When CaSc2Te4 in P2/m is calculated with r²SCAN+rVV10, the bulk modulus B is 40 GPa.

When ZrGeSi₂Te₆ in #146 is calculated with r²SCAN+D4, the interlayer sliding barrier is 1.72 meV Å⁻² and the barrier height for layer gliding (at the higher-barrier gap where there are two) is 1.72 meV Å⁻².

We ran HSE06 on Cs₄Pr₆OsI₁₃ in #12 (remark: 4f levels left out) and found that its theoretical Eg (direct) is 0.54 eV.

When a (11-20)-oriented Ga₂Ge₂SeS surface in #160 is calculated with r²SCAN+rVV10, the E_surf is 0.86 J/m^2.

When Si on P's site in chalcopyrite ZnGeP2 in I-42d is calculated with the study of a defect (r²SCAN, against HSE06's band edges), the defect formation energy for a midgap Fermi level, minimized over the allowed atomic chemical potentials is 1.25 eV.

We ran r²SCAN+U on Ni₈Nb₁₅WO₄₈ in #1 (remark: the magnetic order is undecided) and found that its maximum local magnetic moment is 1.71 Bohr magnetons, its volume magnetization μ0M is 0.04 T and its magnetic energy difference ΔE = E_other − EFM (lowest-energy other order) is -4 meV per magnetic atom.

We ran r2SCAN on interstitial H in GdBeAlO4 in Pnma and found that its single-atom hydrogen binding energy in the host is -2.63 eV, its V(host + one H atom) − V(host) is 2.2 Å3 and its change in total cell magnetisation on addition of one hydrogen atom is 1 Bohr magnetons.

When Sm₂Ni₂Si₂I in #115 is calculated with r2SCAN, the heat of formation is -0.96 eV per atom.

When GaTeI in #62 is calculated with r²SCAN+D4, the net spin moment is 0.00 μB/atom.

We ran vdW-DF-cx on NbSe₂ in #194 and found that its net spin moment is 0.00 μB/atom.

When NaPbNi₂Te₂ in #194 is calculated with r2SCAN, the G-modulus is 25 GPa and the Young modulus is 64 GPa.

We ran r²SCAN+rVV10 on NaSr₂La₅Zn₁₆Al₈ in #123 and found that its atomic volume is 21.0 A^3/atom.